{"compound": "the Σ9 (221)[1-10] symmetric tilt grain boundary in fcc Al", "system": "pulled along its normal at 0 K with the lateral lattice held, 80-site bicrystal 5.6 Å across at its narrowest with boundaries 14 Å apart, 450 eV cutoff, strain counted from the clean bicrystal's length, tension positive", "method": "GGA-PBEsol", "remark": "a rearranged structure's, as it has already given way in part", "tensile stress at 21% strain [GPa]": 8.5, "tensile stress at 24% strain [GPa]": 9.3, "tensile stress at 24.75% strain [GPa]": 7.9, "tensile stress at 25.5% strain [GPa]": 8.2}
{"compound": "Σ9 (221) symmetric tilt boundary about [1-10] in fcc Cu, with Bi on a Cu site", "system": "GB coverage of one Bi atom per 0.39 nm², uniaxial strain along the GB normal at 0 K with no lateral strain, 80-site bicrystal supercell, shortest dimension 5.1 Å, 12 Å between GBs, zero strain at the solute-free bicrystal length, positive in tension", "method": "r²SCAN", "remark": "not fully relaxed", "tensile stress at 3% strain [GPa]": -1.4, "tensile stress at 15% strain [GPa]": 6.8, "tensile stress at 18% strain [GPa]": 7.0, "tensile stress at 21% strain [GPa]": 4.6}
{"compound": "Σ5 (210)[001] symmetric tilt grain boundary in L12 Al3Sc", "system": "extension normal to the interface at 0 K, in-plane cell vectors frozen, 56-site bicrystal, minimum width 4.1 Å, interfaces 13 Å apart, 450 eV kinetic energy cutoff, strain relative to the solute-free bicrystal length, tensile stress positive", "method": "RPBE", "tensile stress at 0% strain [GPa]": 0.1, "tensile stress at 3% strain [GPa]": 2.9, "tensile stress at 6% strain [GPa]": 5.3, "tensile stress at 9% strain [GPa]": 7.6, "tensile stress at 12% strain [GPa]": 9.5, "tensile stress at 15% strain [GPa]": 10.9}
{"compound": "perfect crystal of fluorite CoSi2", "system": "strained in tension perpendicular to (111) at 0 K, lateral lattice vectors frozen, shear not allowed, minimal cell and hence no slip, tensile stress > 0", "method": "r²SCAN", "tensile stress at 36% strain [GPa]": 39.6, "tensile stress at 39% strain [GPa]": 39.7, "tensile stress at 39.75% strain [GPa]": 39.7, "tensile stress at 40.5% strain [GPa]": 39.5, "tensile stress at 42% strain [GPa]": 39.3, "tensile stress at 45% strain [GPa]": 38.7}
{"compound": "Tl substituting for Au at the Σ9 (221)[1-10] symmetric tilt grain boundary in fcc Au", "system": "one Tl atom per 0.51 nm² of boundary, pulled along its normal at 0 K with the lateral lattice held, 76-site bicrystal 5.8 Å across at its narrowest with boundaries 13 Å apart, strain counted from the clean bicrystal's length, tension positive", "method": "RPBE", "remark": "not fully relaxed", "tensile stress at 15.75% strain [GPa]": 3.2, "tensile stress at 16.5% strain [GPa]": 3.1, "tensile stress at 18% strain [GPa]": 3.1}
{"compound": "(10-11)[1-210] symmetric tilt grain boundary in hcp Ru", "system": "extension normal to the interface at 0 K, in-plane cell vectors frozen, 28-site bicrystal, minimum width 2.7 Å, interfaces 14 Å apart, 450 eV kinetic energy cutoff, strain relative to the solute-free bicrystal length, tensile stress positive", "method": "RPBE", "tensile stress at 0% strain [GPa]": -0.1, "tensile stress at 3% strain [GPa]": 14.0, "tensile stress at 6% strain [GPa]": 24.5, "tensile stress at 9% strain [GPa]": 31.6, "tensile stress at 12% strain [GPa]": 34.7, "tensile stress at 13.5% strain [GPa]": 35.6}